{"compound": "Mn₃CrV₄", "space_group": "P4/mmm, tetragonal", "system": "(1 1 0) slab, t_film = 10.1 Å", "method": "GAM", "vacuum work function [eV]": 4.6}
{"compound": "Ag₃Y₂Ba", "space_group": "P4/mmm, tetragonal", "system": "(1 1 0) slab, t_film = 10.5 Å", "method": "r2SCAN+rVV10", "vacuum work function [eV]": 2.9}
{"compound": "Ag₅ZrSc₄", "space_group": "P4/mmm, tetragonal", "system": "(1 1 0) slab, t_film = 4.7 Å", "method": "r²SCAN", "vacuum work function [eV]": 3.6}
{"compound": "Nb₂PtS₄Se₂", "space_group": "C2/m, monoclinic", "system": "2D form, 2 monolayers", "method": "rVV10", "vacuum work function [eV]": 5.4}
{"compound": "W₂Sc₂C₃", "space_group": "C2/m, monoclinic", "system": "(0 0 1) slab, t_film = 5.2 Å", "method": "r2SCAN+SOC", "vacuum work function [eV]": 4.7}
{"compound": "PtRuP", "system": "film, in (110) orientation,, approximately 8 Å thick, with Ni on the outermost Pt sites", "method": "PBEsol", "vacuum work function [eV]": 4.7}
{"compound": "Ta3W2Mo3", "space_group": "Immm", "system": "(100) surface, 6.4 Å film", "method": "r²SCAN", "remark": "doubtful: the cells may differ in a second way, such as a distortion that only some of them made, so their differences needn't come from the stated change", "vacuum work function [eV]": 4.0}
{"compound": "WRh3", "space_group": "I4/mmm", "system": "(100) surface, 9.5 Å film", "method": "HSE06", "vacuum work function [eV]": 4.8}